Q: What does PBE give for a sheet of HfZrS$_4$?
A: The hole effective mass (harmonic mean over directions) is 0.263 m₀.

Q: What does r²SCAN+rVV10 give for LaYSc$_2$O$_6$ (No. 164)?
A: The hole effective mass (harmonic mean over directions) is 1.636 m₀.

Q: What does PBE+D3(BJ) give for Sn$_2$SSe$_3$ (No. 12) (-1% biaxial strain parallel to (100)) (remark: doubtful)?
A: The hole effective mass (harmonic mean over directions) is 0.462 m₀.

Task: estimate the LDA result for rock-salt MgO (+0.8% biaxial strain parallel to (001)).
Answer: hole effective mass (harmonic mean over directions) 0.844 m₀, strain energy E$_s$ 1.268 meV per atom and direction-averaged in-plane stress σ$_{ip}$ (positive for tension) 2.755 GPa

Task: estimate the PBEsol result for Cs$_2$HgS$_2$ (No. 55) (-2.4% biaxial strain parallel to (010)).
Answer: hole effective mass (harmonic mean over directions) 2.515 m₀, strain energy E$_s$ 3.523 meV per atom and direction-averaged in-plane stress σ$_{ip}$ (positive for tension) -0.621 GPa

Q: What does PBEsol give for B1 LiCl (+2% biaxial strain parallel to (001)) (remark: doubtful)?
A: The hole effective mass (harmonic mean over directions) is 1.111 m₀.

Q: What does PBE+D3(BJ) give for InSbCl$_3$I$_3$ (No. 143) (same cell size and shape as BiSbCl$_3$I$_3$) (remark: doubtful)?
A: The hole effective mass (harmonic mean over directions) is 2.887 m₀.

Q: What does PBE give for MgGeN$_2$ (No. 156) (remark: doubtful: the gap is so narrow that the bands may be inverted)?
A: The hole effective mass (harmonic mean over directions) is 0.398 m₀.

Q: What does GLLB-SC give for WMoO$_6$ (No. 38) (at 3 GPa) (remark: doubtful)?
A: The hole effective mass (harmonic mean over directions) is 1.709 m₀.

Q: What does PBE give for alpha-BaSnP$_2$O$_8$ (uniaxial strain ε = +0.8% along [001]) (remark: doubtful)?
A: The hole effective mass (harmonic mean over directions) is 2.455 m₀.

Q: What does WC give for SrPbTi$_2$O$_6$ (No. 123) (uniaxial strain ε = -3% along [001]) (remark: doubtful)?
A: The hole effective mass (harmonic mean over directions) is 1.628 m₀.

Q: What does rVV10 give for GeIn$_3$SbS$_7$ (No. 156) (remark: doubtful: the gap is so narrow that the bands may be inverted)?
A: The hole effective mass (harmonic mean over directions) is 0.479 m₀.

Q: What does PBE+D3 give for Mg$_2$Zn$_2$SeTe$_3$ (No. 6)?
A: The hole effective mass (harmonic mean over directions) is 0.267 m₀.

Task: estimate the PBE result for ScInAl$_2$N$_4$ (No. 40).
Answer: hole effective mass (harmonic mean over directions) 1.693 m₀ and relative energy E$_{rel}$ (reference: I$\bar{4}$ ordering) 23.26 meV per atom

Task: estimate the GLLB-SC result for LiI (No. 194) (remark: doubtful).
Answer: hole effective mass (harmonic mean over directions) 0.940 m₀

Q: What does r2SCAN give for Pb$_2$BiTaO$_6$ (No. 38) (strained +3.38% in shear between [001] and [100])?
A: The hole effective mass (harmonic mean over directions) is 0.666 m₀, the strain energy E$_s$ is -0.300 meV per atom and the τ$_{shear}$ is -0.073 GPa.